Calculations on Ti substituting for Si at the coincidence interface of C54 TiSi2(001) with Ti-terminated TiN(111) (substituting for Si 1.4 Å from the interface plane, one antisite atom per 1.38 nm², matched at 7:19 surface cells, rotated by 4.2°, TiN strained by -3.1% and -3.6%, with a the shortest axis and c the longest) with r²SCAN (remark: not checked against measurements; an idealized interface, with no sites tried inside the TiN; may not be fully relaxed; the host has moments that may be an artifact; the interface was relaxed in a higher electronic state; the boundary rebuilt around the antisite atom; the antisite atom relaxes over 1 Å off that site) yield a segregation energy relative to a substitutional site in bulk TiSi2 (negative = favorable segregation) of -1.29 eV. Calculations on Cl substituting for Si at the metastable form of the coincidence interface of C54 TiSi2(001) with N-terminated wurtzite AlN(000-1) (substituting for Si 1.2 Å from the interface plane, one solute atom per 0.79 nm², matched at 4:9 surface cells, rotated by 0.1°, AlN strained by 2.5% and 1.9%, with a the shortest axis and c the longest) with r²SCAN (remark: not checked against measurements; an idealized interface, with no sites tried inside the AlN; the clean interface may be only metastable; the solute relaxes over 1 Å off that site) yield a segregation energy relative to a substitutional site in bulk TiSi2 (negative = favorable segregation) of -1.52 eV. Calculations on P substitution for Ti at the (011) TB of C54 TiSi2 (substituting on the most compressed Ti site, one solute atom per 1.13 nm², with a the shortest axis and c the longest) with r²SCAN (remark: not checked against measurements) yield a segregation energy relative to a substitutional site in bulk TiSi2 (negative = favorable segregation) of -0.20 eV. Calculations on Ti substituting for Si at the coherent interface of C54 TiSi2(001) with O-terminated α-quartz SiO2(0001) (one antisite atom per 0.59 nm², matched at 1:1 surface cells, rotated by 0.1°, SiO2 strained by -2.9% and -3.4%, with a the shortest axis and c the longest) with r²SCAN (remark: not checked against measurements; an idealized interface, with no sites tried inside the SiO2; the antisite atom relaxes over 1 Å off that site) yield an E_seg,min (from a substitutional site in bulk TiSi2, negative if bound) of -2.35 eV. Calculations on P substituting for Ti at the coincidence interface of C54 TiSi2(001) with Si-terminated 3C-SiC(111) (area per solute 0.59 nm², commensurate at 3:7 surface cells, twist angle of 10.7°, in-plane strains of 1.6% and 1% in SiC, lattice axes labelled a < b < c) with RPBE (remark: not checked against measurements; an idealized interface, with no sites tried inside the SiC; the two sides sheared, so it depends on the coverage; the solute relaxes over 1 Å off that site) yield an E_seg,min (from a substitutional site in bulk TiSi2, negative if bound) of -2.54 eV. With r²SCAN, we obtain for S substituting for Si at the coincidence interface of C54 TiSi2(001) with bcc Ta(110) (substituting on the most open Si site, one solute atom per 1.18 nm², matched at 6:15 surface cells, rotated by 10.7°, Ta strained by 1.6% and 0.2%, with a the shortest axis and c the longest) (remark: not checked against measurements; an idealized interface, with no sites tried inside the Ta) a segregation energy relative to a substitutional site in bulk TiSi2 (negative = favorable segregation) of -0.85 eV. Calculations on S substituting for Ti at the coincidence interface of C54 TiSi2(001) with two sheets of graphene (one solute atom per 0.59 nm², matched at 1:4 surface cells, rotated by 0.1°, graphene strained by -2.8% and -3.4%, with a the shortest axis and c the longest) with rev-vdW-DF2 (remark: not checked against measurements; an idealized interface, with no sites tried inside the graphene; the solute relaxes over 1 Å off that site) yield an E_seg,min (from a substitutional site in bulk TiSi2, negative if bound) of -3.24 eV. Calculations on S substituting for Ti at the coincidence interface of C54 TiSi2(001) with Ru(0001) (solute coverage of one atom per 0.79 nm², 1 surface cells matched to 3, twisted by 29.9°, Ru under 2% and 1.4% strain, shortest axis taken as a and longest as c) with RPBE (remark: not checked against measurements; an idealized interface, with no sites tried inside the Ru) yield an E_seg,min (from a substitutional site in bulk TiSi2, negative if bound) of -1.29 eV.